LAK ΔSCF on r2SCAN geometries gives an O atom (bonded to 3 Hf at 2.04 to 2.13 Å; 2.6 Å from the defect's centre; 3.8 Å into the monoclinic HfO2(010) from the electrode's outer plane) at interstitial H (1.6 Å into the monoclinic HfO2(010) from the electrode's outer plane) in a stack of metal-insulator-metal stack (monoclinic HfO2(010), Mo(110) electrodes, O excess of 5.6 atoms/nm²) (remark: atoms' shifts narrowly missed their lab check; one small model of the interface; the shift's zero is unsure by a few tenths of an eV) a binding-energy shift of the O 1s photoelectron line from its mean position in defect-free m-HfO2(010) at 3–5.5 Å from the metal of -0.43 eV.

hybrid DFT (HSE06) predicts that Si on Al's site next to a vacancy of N in wurtzite AlN in P63mc (net spin 1 μB at charge -1 and 0 μB at charge -2, in a metastable form at charge -2) (remark: one charge is never the lowest (negative U)) has a trap level Et − Ev (−1/−2) of 5.33 eV and a trap depth Ec − Et (−1/−2) of 0.26 eV.

hybrid DFT (HSE06) predicts that Sn substituting for Ga near the a-HfO2/a-InGaZnO4 interface (2.4 Å into the amorphous InGaZnO4 from interface 2) (remark: one site in one model; shallow levels aren't counted) has a Fermi-level-independent charge state in the band gap of amorphous InGaZnO4 of 1 e.

HSE06 ΔSCF on r2SCAN+rVV10 geometries gives an O atom (in C6H19N3OTa; bonded to H and Ta, and to Hf of the surface; donating an H bond to O) of the adsorbed product of the step O-Ta(NMe2)4* + H2O → O-Ta(NMe2)3(OH)* + HNMe2 (earlier: Ta(NMe2)5 binds at O-H and loses NMe2 as HNMe2) on hydroxylated monoclinic HfO2(-111), with 2.3 terminal OH and 2.3 bridging OH per nm² (coverage 0.76 per nm²) (remark: its lab check passed, but had no case like this; the product may have lower forms) a BE(O 1s) relative to E_vac of the surface prior to adsorption (single-line experimental calibration) of 536.47 eV and a ΔBE(O 1s) vs. the substrate peak of 1.27 eV.

HISS predicts that a Ge–Cl defect pair (Ge_Si–Cl_i) in Si-I (net spin 0 μB at charge +1 and 1 μB at charge 0) (remark: the pair isn't bound at some charges; this method missed its lab check) has a trap level Et − Ev (+1/0) of 1.37 eV and a trap depth Ec − Et (+1/0) of 0.05 eV.

rev-vdW-DF2 predicts that the band of the Hf-O stretch of O bonded to two Al and Hf (mixed with the Al-O stretch of O bonded to two Al and Hf; one mode per cell) at the reacting site before the step O-H* + O-HfCl3* → (O)2HfCl2* + HCl (earlier: HfCl4 binds at O-H and loses Cl as HCl) on hydroxylated α-Al2O3(0001) (15.3 bridging OH/nm²) (1.4 nm² cell) (remark: such values missed their lab check in r2SCAN+rVV10) has a vibrational frequency in the harmonic approximation of 734 cm^-1.

ωB97M-V//ωB97X-D3(BJ) (ωB97X-V for some structures) gives the gas-phase ligand exchange W((CH3)3CN)2(N(CH3)2)2 + AlH3 → WH((CH3)3CN)2(N(CH3)2) + AlH2(N(CH3)2) (remark: not checked against measurements) a TS enthalpy at 298 K relative to separated reactants (singlet pathway, step 2 of 2) of -100.0 kJ/mol.

r2SCAN ΔSCF on r2SCAN+rVV10 geometries gives a Cl atom (bonded to W; one of 3 alike) of intact adsorbed WCl5 on (101)-oriented α-cristobalite SiO2 with a single-silanol surface concentration of 4.9 × 10¹⁴ cm⁻² (coverage 0.61 per nm²) (remark: not checked against measurements; less sure, as electrons probably drifted into a level that the hole pulls down) a Cl 2p3/2 core-level shift (CLS) from the line of Cl bound to H in gas-phase HCl of -2.75 eV and a final-state component ΔE_final of the Cl 2p3/2 shift from Cl bonded to H in HCl gas of -2.79 eV.